Within PBEsol at r2SCAN's lattice, a pair made of the hydrogen interstitial and the hydrogen interstitial in monoclinic Ga2O3 (charge 0, Cs symmetry, local vibrational mode: the highest of 4, mainly a stretch of H-H) (remark: the structure may be metastable in r2SCAN) is found to have a vibrational frequency in the harmonic approximation of 4081 1/cm.
An O atom (neighbours Ga at 1.86 Å (which has 4 O), Ga at 1.88 Å (4 O), In at 2.18 Å (5 O)) in amorphous In-Ga-Zn oxide (In:Ga:Zn = 2:2:1) (defect-free, quenched sample 6) was studied in LAK ΔSCF on r2SCAN geometries (remark: not checked against measurements; a learned potential made the glass), where its O 1s binding energy relative to the average for oxygen in the defect-free film equals 0.21 eV.
The potassium interstitial in α-quartz SiO2 (net magnetization 0 μB (q = +1), 1 μB (q = 0)) was studied in DD-r2SCAN + one-dimensional multiphonon theory with HSE06 coupling (remark: one charge is never the lowest (negative U); one vibration describes it poorly; from an extrapolated curve; other routes probably dominate; such values missed their lab check badly, and real capture can be far faster), where its σ_n (direct multiphonon, 300 K, q = +1) equals 1.8e-20 cm².
Within HSE06 ΔSCF on r2SCAN+rVV10 geometries, a Cl atom (in ClH2Si; bonded to Si, and to Si of the surface) of reacted SiH2Cl2 (split into ClH2Si (on N and Si) and Cl (on Si)) on clean β-Si3N4(0001) slab (surface concentration Γ = 0.67 nm⁻²) (remark: not checked against measurements; the surface is metastable, as it has a lower form; other products may be lower) is found to have a Cl 2p3/2 CLS vs. Si-bonded Cl in gas-phase SiH2Cl2 of 0.10 eV.
Within HSE06 on r2SCAN geometries, a Zn atom (bonded to 5 O at 1.94 to 2.23 Å) in amorphous InGaZnO4 of low density (5.53 g/cm³) (defect-free, quenched sample 2) (remark: such values missed their lab check; a learned potential made the glass) is found to have a QCC C_Q for Zn-67 of 16.9 MHz.
Within PBE0-D4//rev-vdW-DF2, solid Zn(C14H28N3OS)2 (C14H28N3OS has SMILES CC(C)N(C(=O)N=C([S-])N(C(C)C)C(C)C)C(C)C) (molecular crystal, space group P21, 2 formula units per primitive cell) (remark: the same calculation in rev-vdW-DF2 missed its lab check on differences between like compounds) is found to have a static-lattice sublimation energy of 150.6 kJ mol⁻¹, a solid-to-gas enthalpy change at 298 K of 147.8 kJ mol⁻¹ and a D4 dispersion correction to the static sublimation energy of 181.8 kJ mol⁻¹.
cation-codoped polar orthorhombic HfO2 containing Lu (6.25% of cation sites) and Nb (6.25% of cation sites) (zero pressure, one Hf28Lu2Nb2O64 SQS) was studied in r2SCAN+rVV10 (remark: not checked against measurements), where its lattice constant a equals 5.235 angstrom, its lattice constant b equals 5.023 angstrom and its c-axis lattice constant equals 5.049 angstrom.
Within transition-state theory on r2SCAN+rVV10, the reaction Si2H6(g) → SiH3* + SiH3* (dissociative adsorption) at the two atoms of one dimer (bare Si and bare Si) on Si(001)-2×1 with H background coverage around the reaction site and one As atom just beneath that site (2.36 nm² simulation cell) (remark: this method missed its lab check on barriers; a lower path may exist) is found to have a log10 of the rate constant in s⁻¹ from the adsorbed state at 800 °C of 6.8 and a log10 of the rate constant in s⁻¹ from the adsorbed state at 1000 °C of 7.7.
Within r2SCAN+rVV10, interstitial H in 3R-MoS2 (space group R3m) is found to have a shortest H–S bond length, q = 0 of 1.39 angstrom and a shortest H–S bond length, q = -1 of 1.42 angstrom.
Within rev-vdW-DF2, Mg in place of one Al atom in the top plane of the Al-terminated Al3Ti(110) surface (remark: this method missed its lab check on pure metals) is found to have a Mg-for-Al substitution energy vs. solid magnesium and aluminum of 0.32 eV and a segregation energy relative to the equivalent site 5.4 Å below the surface (negative if this site is favored) of -0.77 eV.
Boron replacing nitrogen in ordered Ga0.125Al0.875N (space group Cm) (ordered alloy, 4b site with 3 Al and 1 Ga nearest neighbors at an average distance of 1.90 Å) was studied in G₀W₀@r2SCAN + r2SCAN relaxation energies (remark: the host's gap may be too narrow; not converged with the cell's size; not checked against measurements), where its double acceptor level (-/2-) above E_v equals 4.01 eV.
Within CCSD(T)//ωB97X-D3(BJ), gaseous Ta(NH2)4 (name: tetraamidotantalum) (remark: not checked against measurements) is found to have a vertical IP of 5.63 eV and an ionization energy (adiabatic) of 5.02 eV.
The ligand transfer F* + BCl3 → Cl* + BFCl2, which hands Cl to a top Al atom (originally bonded to 3 O and 3 F; already with 2 Cl in place of as many F) on fluorinated α-Al2O3 (0001) surface with an F coverage of 15.3 nm⁻² (in-plane supercell area: 1.37 nm2) was studied in HSE06-D3(BJ)//r2SCAN+rVV10 (remark: not checked against measurements; a surface atom is also pulled from its site), where its reaction energy to the adsorbed products, referenced to the separated reactants, excluding desorption equals 1.17 eV.
the surface reaction CHC_ads → CH_ads + C_ads at the Hf/N-terminated (100) surface of HfN was studied in optB88-vdW//rev-vdW-DF2 (remark: not checked against measurements; the program warned about an electronic state), where its ΔE_rxn (species adsorbed separately) equals 1.77 eV.
Within B2GP-PLYP-D3(BJ)//ωB97X-D3(BJ), the gas-phase dissociative electron attachment e⁻ + ZnH(NEtMe) → Zn(NEtMe) + H⁻ (remark: not checked against measurements) is found to have a thermodynamic threshold energy at 0 K of 2.90 eV.
Within LDA, the P21/c monoclinic phase of ZrO2 with Al dopants at 12.5% of cation sites and charge-neutralizing O vacancies at 3.12% of sites (zero pressure, one Zr28Al4O62 SQS) (remark: not checked against measurements; the polar phase is strongly distorted) is found to have an E − E_Pca2_1 of -17.8 meV per formula unit.
a polycrystalline θ-CuAl2 interconnect line with no liner (trench depth = 2 × width, 295 K, diffuse wall scattering, grains as long as the line is wide) was studied in r2SCAN + a Boltzmann-Landauer line model (remark: not checked against measurements; some of the line model's inputs missed their lab checks; the grain boundaries' resistance may not be converged), where its total resistivity of the metal filling a 8 nm wide trench equals 24.0 micro-ohm cm, its total resistivity of the metal filling a 10 nm wide trench equals 20.3 micro-ohm cm, its total resistivity of the metal filling a 15 nm wide trench equals 15.3 micro-ohm cm, its total resistivity of the metal filling a 20 nm wide trench equals 12.8 micro-ohm cm and its total resistivity of the metal filling a 50 nm wide trench equals 8.31 micro-ohm cm.
Within r2SCAN+rVV10//rev-vdW-DF2, gaseous SnF2 in the saturated vapor over solid Sn2F4 (molecules joined by long bonds, space group C2/c, 4 formula units per primitive cell) (remark: the same calculation in rev-vdW-DF2 missed its lab check on differences between like compounds; melting and decomposition are ignored) is found to have a molar fraction at a saturation vapour pressure of 1 Torr of 0.37.
Within HSE06, P on O's site in monoclinic HfO2 (space group P21/c) (on the O site with 3 Hf neighbours at a mean 2.08 Å, net spin 1 μB at charge 0 and 0 μB at charge -1) (remark: one charge is never the lowest (negative U); such values missed their lab check) is found to have a PL FWHM (0 K, electron capture, initial charge 0) of 0.51 eV.
gaseous Ge(iPr)Cl3 (name: trichloro(isopropyl)germane) was studied in ωB97X-D3(BJ), where its zero-point energy equals 2.698 eV.
an isolated neutral K–Lu atom pair (lowest electronic state found, head-on collision, vs. center-of-mass energy) was studied in scalar-relativistic r2SCAN (remark: not checked against measurements), where its r_min at 1000 eV equals 0.595 angstrom and its r_min at 3000 eV equals 0.4247 angstrom.
Within HSE06, interstitial O in amorphous In-Zn-O with an In/Zn atomic ratio of 1/1 (at a site where it rests at charge 0 as a peroxide ion, with O bonded to Zn at 1.94 Å, In at 2.22 Å, Zn at 2.38 Å, and O bonded to Zn at 1.95 Å, In at 2.28 Å, Zn at 2.47 Å) (remark: a learned potential made the glass; not checked against measurements, and a related check on crystals missed; one site in one model) is found to have a transition level (0/2-) above E_v of 1.49 eV.
Within PBEsol + Landauer transport, the Σ3 (112) symmetric tilt grain boundary about the [1-10] axis in CsCl-type RuAl, with Cl substituting for Al (areal solute density 1.15 atoms/nm²) (remark: the same calculation in r2SCAN missed its lab check on pure metals' clean boundaries; may not be converged) is found to have an added area-specific resistance vs. the undoped boundary of 0.107 fΩ m², an area-normalized resistance of 0.729 fΩ m², a mean electron reflectance of 49.9 % and an area-normalised Landauer conductance, G/A of 0.6842 ×10¹⁵ S/m².
an individual Pd atom on an uncovered GaN(10-10) substrate was studied in transition-state theory on r2SCAN+rVV10 (remark: this method missed its lab check on barriers), where its single-path hopping rate in the most favourable direction at 25 °C equals 38000 s⁻¹, its single-path hopping rate in the most favourable direction at 100 °C equals 1.4e+06 s⁻¹, its single-path hopping rate in the most favourable direction at 250 °C equals 8.1e+07 s⁻¹ and its single-path hopping rate in the most favourable direction at 400 °C equals 7.8e+08 s⁻¹.
Within r2SCAN+rVV10, antipolar orthorhombic (Pbca) HfO2 with Ca on 3.12% of the cation sites and compensating vacancies on 1.56% of the O sites (clamped to the polar phase's (001) plane at -2% biaxial strain, in its own lowest orientation, one quasi-random Hf31CaO63 cell) (remark: not checked against measurements) is found to have an energy above the polar Pca2_1 film of -49.7 meV per formula unit.
A tantalum substitutional in diamond cubic Si (space group Fd-3m) (charge 0, spin 1/2, about D2d symmetry, nucleus: Ta with 4 Si at 2.51 Å, part of the defect and with the most spin) was studied in HSE06 (remark: transition-metal guests' couplings missed their lab check; much of the isotropic part may be the PAW potential's error; the PAW potential made test molecules' isotropic parts too large; the orbital term is left out, and may be large; the isotropic part lacks core polarization; in a test radical the isotropic part was over 25% off the all-electron value), where its A_iso(¹⁸¹Ta) equals -87.4 MHz.
Within rev-vdW-DF2, the loss of one H atom from adsorbed CH3NCHO to the Cu(111) surface, leaving CH3NCO* and H* (remark: not checked against measurements) is found to have a ΔE_rxn (species adsorbed separately) of 0.86 eV.
Si_Ni antisite 0.1 Å below the Ni/Si-terminated NiSi(010) surface (lattice constants ordered b < a < c) was studied in RPBE on rescaled rev-vdW-DF2 geometries (remark: the same calculation in rev-vdW-DF2 missed its lab check on pure metals), where its substitution energy ΔE_sub (Si source: solid Si, Ni sink: bulk ferromagnetic Ni) equals 0.81 eV and its segregation energy relative to the equivalent site 5.0 Å below the surface (negative if this site is favored) equals -1.66 eV.
Within TASK on r2SCAN geometries, InGaZnO4 (R3m) with Ta on 25% of the Ga sites (3.1×10²¹ cm⁻³) (crystal with Ga and Zn in separate layers, periodic array of neutral dopants, at the undoped r2SCAN lattice, no spin-orbit coupling) (remark: not checked against measurements) is found to have an E_F − E_C (rigid-band approximation, undoped host at the same electron concentration) of 1.899 eV and a DOS(E_F) of the pristine host under equivalent rigid-band electron doping of 3.3e+21 per eV per cm³.
Within rev-vdW-DF2, the loss of one O atom from adsorbed HCOOH to the Mo(111) surface, leaving CHOH* and O* (remark: this method missed its lab check) is found to have a barrier height from the adsorbed reactant to the transition state of 0.69 eV and an E_TS relative to the gas-phase reactant of -1.03 eV.
CH3CH2CHC adsorbed on Ru(0001) was studied in rev-vdW-DF2, where its net charge of the adsorbed species by Bader analysis equals -0.51 e, its work function shift on adsorption at 1 adsorbate per 1.02 nm² equals -0.51 eV and its highest harmonic vibrational frequency of the adsorbate equals 3016 1/cm.
The reaction H2(g) → H* + H* (dissociative adsorption; H goes to the Al adatom and H to the N rest atom) at an adatom and the nearest rest atom (bare Al and bare N) on clean AlN(000-1)-2×2 with Al adatoms (1.00 nm² cell) was studied in r2SCAN+rVV10, where its Bader net atomic charge on the reacting N atom, transition state equals -2.27 e and its Bader net atomic charge on the reacting Al atom, transition state equals 2.32 e.